DFT results

formula & space group & system & method & volume [Å³ per atom] \\
\hline
rhombohedral double perovskite lead scandium tantalate & - & - & DFT-r2SCAN & 14 \\
KTlI2 & P4/mmm & - & r2SCAN+rVV10 & 37 \\
LiMgSb & F-43m & - & DFT-r2SCAN & 21 \\
EuS2 & I4/mcm & - & DFT-r2SCAN & 22 \\
In2Si3B2O10 & Fdd2 & - & DFT-r2SCAN & 14 \\
KHgSbSe3 & P213 & - & DFT-r2SCAN & 38 \\
Ta6PdSb & Pm-3 & - & DFT-r2SCAN & 18 \\
CsB(OH)4·2H2O & P-421c & - & DFT-r2SCAN & 10 \\
CdAsP & I212121 & - & r2SCAN+rVV10 & 23 \\
As2PTe3I3 & P31m & - & optB86b-vdW & 31 \\
Cr6IrSi & Pm-3 & no spin & DFT-r2SCAN & 12 \\
Nb4NiGe & P4/mcc & - & DFT-r2SCAN & 16 \\
Sn2SeI2 & R-3m & - & rev-vdW-DF2 & 35 \\
RaPd5P3 & Cmcm & - & DFT-r2SCAN & 18 \\
Sr2CaNbSb3O & Pnma & - & DFT-r2SCAN & 31 \\
La2Ru2I & R-3m & - & r2SCAN+rVV10 & 29 \\